Ta₂HfS₂Se₄ [P3m1, no. 156], at 2 gigapascals | r2SCAN+D3(BJ) | unit-cell edge length a: 3.443 Å | length of lattice vector c: 19.02 Å | ρ_calc: 7.826 g cm⁻³ | mean nearest-neighbor separation: 2.568 Å | smallest first-neighbour distance of hafnium: 2.527 Å | maximum first-shell Hf–neighbour separation r_max: 2.530 Å
KBe₄As₃ [P4/mmm, no. 123] | DFT (PBEsol) | ΔE_f: -0.25 eV/atom
CsF [Fm3̄m, no. 225], same cell size and shape as TlF | SCAN | hole effective mass m_h* harmonically averaged over directions: 1.299 mₑ
Ba₄Mg₃Cd [P4/mmm, no. 123] | r2SCAN+SOC | V/N: 40.8 A^3/atom
HfTa₂SiC₄ [P3m1, no. 156] | LAK | density of electronic states g(E) within roughly 0.2 eV on either side of the Fermi level: 0.486 states/eV per atom
Cu₄TeSe₅ [I4/m, no. 87] | MACE-MPA-0 (machine-learned potential) | shear modulus (VRH average): 27.01 GPa | polycrystalline Young's modulus (Hill): 72.44 GPa | C11: 123.6 GPa | C12: 62.90 GPa | C13: 47.86 GPa | C33: 120.3 GPa
ScFeCo [Imma, no. 74] | DFT (PBEsol) | V/N: 13.2 A^3/atom
ZrMoSnS₆ [P3m1, no. 156] | r2SCAN+rVV10 | V/N: 21.1 A^3/atom
half-Heusler YNiBi [F-43m], -1% biaxial strain in the (001) plane | GW (G0W0 from PBE) | calculated smallest direct gap: 0.928 eV
Sr₂Pd₄As₃ [I4̄m2, no. 119], at 2 gigapascals | DFT (PBEsol) | V/N: 19.9 A^3/atom
Y₂IrCo₃ [R3̄m, no. 166] | DFT-LDA | net spin moment: 0.53 μ_B/atom
CsLaPbF6 [P31c], P3 order with 100% unlike pairs | r2SCAN meta-GGA | energy measured from that of the P3 ordering with an unlike-pair fraction of 60%: 14.00 meV per atom
CdSe [P6₃/mmc, no. 194], NiAs-type starting geometry | rev-vdW-DF2 | ΔE_f: -0.45 eV/atom [observed: CdSe (α, P63mc): formation enthalpy -146.2 kJ/mol (298.15 K, vapour pressure)]
Nb₃TiSi₂Sn₂ [P6̄m2, no. 187] | optB88-vdW | density of electronic states g(E) within roughly 0.4 eV on either side of the Fermi level: 0.539 states/eV per atom
Ca2LaAsO6 [P21/c] | MACE-MPA-0 (machine-learned potential) | shear modulus (VRH average): 54.86 GPa | polycrystalline Young's modulus (Hill): 143.9 GPa | ν_VRH: 0.312 | longitudinal sound velocity v_l (polycrystalline): 6.437 km/s | polycrystalline transverse sound velocity: 3.367 km/s | Debye temperature (elastic): 472.3 K
Nb₃MoCu₂Al₆ [P3m1, no. 156], +4.5% [112̄0]/[0001] shear strain | r2SCAN meta-GGA | density of electronic states g(E) within roughly 0.4 eV on either side of the Fermi level: 0.311 states/eV per atom | E_strain: 10.96 meV per atom | shear stress component: 5.222 GPa
C₂H₆N₁₀O₂ [P1̄, no. 2], at 4.5 gigapascals | DFT-LDA | calculated band gap: 3.07 eV
FePt4Pd4 [I4/mmm] | EAM (force field) | shear modulus (VRH average): 68.98 GPa | polycrystalline Young's modulus (Hill): 189.9 GPa | C11: 359.6 GPa | C12: 176.6 GPa | C13: 227.9 GPa | C33: 319.4 GPa
K₃NbSe₂Te₂ [Fmm2, no. 42] | PET-OMat-S (machine-learned potential) | shear modulus (VRH average): 6.85 GPa | polycrystalline Young's modulus (Hill): 17.46 GPa | ν_VRH: 0.275 | longitudinal sound velocity v_l (polycrystalline): 2.538 km/s | polycrystalline transverse sound velocity: 1.414 km/s | Debye temperature (elastic): 139.7 K
NbSTe [Cm, no. 8], at 3 gigapascals | rVV10 | V/N: 22.9 A^3/atom
In₄BP₅ [I4̄m2, no. 119] | AM05 | calculated smallest direct gap: 0.261 eV
MoSn3S4Se4 [Pm] | rev-vdW-DF2 | density of electronic states g(E) within roughly 0.4 eV on either side of the Fermi level: 0.313 states/eV per atom
RbScTe₂ [P6₃/mmc, no. 194] | r2SCAN meta-GGA | V/N: 34.4 A^3/atom
B5P2AsSb2 [R3m], R3m order with 0% unlike pairs | PET-OMAD-S (machine-learned potential) | V/N: 14.4 A^3/atom